{"compound": "Ni2In", "space_group": "Fd-3m", "system": "on the lattice of Cu2In", "method": "DFT-r2SCAN", "avg. NN distance rNN [Å]": 2.638, "mean bond length between the Ni site and its 6 nearest neighbours [Å]": 2.495}